With SOGGA, we obtain for Ba2MnZnO2SeS in P3m1, #156 (remark: doubtful: it includes the strain energy of another functional's geometry) an E_form of -1.68 eV/atom.

Calculations on huntite-type YAl3B4O12 (at 4 GPa) with DFT (PBEsol) yield a me* of 1.85 m0.

With SevenNet-l3i5 (machine-learned potential), we obtain for CsY2H7 in Cmmm, #65 an E_form of -0.31 eV/atom.

Calculations on ordered ZnPbAs1.5P0.5 in C2, #5 with DFT (r2SCAN) yield a mean Pb-site bond distance (CN = 4) of 2.696 Å.